First-principles data

| Crystal | Symmetry | Theory | Result |
|---|---|---|---|
| Sc6HfIn5 | No. 71 | DFT (r2SCAN) | enthalpy of formation -0.43 eV atom⁻¹ |
| Mg2Ni3Ge2 | No. 160 | DFT (r2SCAN) | Im ε_inter at ħω = 0.5 eV 67; Im ε_inter at ħω = 0.75 eV 33; Im ε_inter at ħω = 1 eV 24; Im ε_inter at ħω = 1.25 eV 22; Im ε_inter at ħω = 1.5 eV 13; Im ε_inter at ħω = 2 eV 10 |